Computed values

According to LDA+U, BaSrUNiO6 (F-43m) (remark: doubtful: it includes the strain energy of another functional's geometry) has an energy of mixing ΔE_mix (reference states: Ba2UNiO6 and Sr2UNiO6, both in space group Fm-3m) of 3.953 meV atom⁻¹.